{"compound": "Na3Lu2Cl9", "space_group": "P1", "method": "HSE06", "calculated band gap [eV]": 6.7}